evGW@r2SCAN predicts that AlAsPTl (Cm, monoclinic) (in the unit cell of InAlPAs) has a computed direct band gap of 1.145 eV. HSE06 gives ordered Ge0.25Si0.75 (P3m1, trigonal) (+2.4% (0001) biaxial strain) a computed direct band gap of 0.953 eV. r2SCAN+D3(BJ)-ATM gives ordered GaAs0.8Sb0.2 (I-4m2, tetragonal) a computed direct band gap of 0.661 eV. AK13 predicts that CaMgO2 (P4/nmm, tetragonal) has a computed direct band gap of 4.253 eV.